Task: estimate the HSE06 result for CsSbAsF₇ (space group P2₁).
Answer: theoretical band gap 5.91 eV

Task: estimate the optB86b-vdW result for Sb(NH3)Cl5 (space group Cm).
Answer: formation energy -0.57 eV/atom

Q: What does HSE06 give for PbMgF6 (space group R3)?
A: The theoretical band gap is 5.27 eV.

Q: What does r²SCAN give for TiPdBa₂O₅ (space group Pmm2)?
A: The volume is 14.3 Å³/atom.